## AgGdBaSe2S in #63
r2SCAN+rVV10 results
spacing between the uppermost valence band and the next one of like spin: 0.04 eV

## CeCa2KBr8 in #10
r2SCAN+U results
spacing between the uppermost valence band and the next one of like spin: 0.92 eV
E_VBM − E_VBM(opposite spin): 0.92 eV

## Mn2MgO4 in #4
r2SCAN+U results
spacing between the uppermost valence band and the next one of like spin: 0.00 eV

## C10H6Cd2Cl4CuN4O4 in #15
r2SCAN+rVV10 results
spacing between the uppermost valence band and the next one of like spin: 0.28 eV

## Ba5O13P3 in #176
DFT (r2SCAN) results
spacing between the uppermost valence band and the next one of like spin: 0.00 eV

## Pd2Gd2O5 in #84
DFT (r2SCAN) results
spacing between the uppermost valence band and the next one of like spin: 0.05 eV

## NpTh3Sr3N8 in #166
DFT (r2SCAN) results
spacing between the uppermost valence band and the next one of like spin: 0.21 eV

## C13H14CuN4O2S in #2
r2SCAN+rVV10 results
spacing between the uppermost valence band and the next one of like spin: 0.05 eV

## RhCoRbS3 in #11
DFT (r2SCAN) results
spacing between the uppermost valence band and the next one of like spin: 0.01 eV

## RuRb2Cl4F2 in #12
r2SCAN+rVV10 results
spacing between the uppermost valence band and the next one of like spin: 0.56 eV

## Gd2RbCsTe4 in #187
r2SCAN+rVV10 results
spacing between the uppermost valence band and the next one of like spin: 0.00 eV

## Fe3OF5 in #1
r2SCAN+U results
spacing between the uppermost valence band and the next one of like spin: 0.12 eV
E_VBM − E_VBM(opposite spin): 0.04 eV

## AlWO4 in Cmmm
r2SCAN+U results
spacing between the uppermost valence band and the next one of like spin: 1.52 eV

## TlFeAs2O8 in #119
r2SCAN+U results
spacing between the uppermost valence band and the next one of like spin: 0.03 eV

## Cr2Cs3Br9 in #194
r2SCAN+U+rVV10 results
spacing between the uppermost valence band and the next one of like spin: 0.00 eV

## PuTeCl in #11
r2SCAN+rVV10 results
spacing between the uppermost valence band and the next one of like spin: 0.08 eV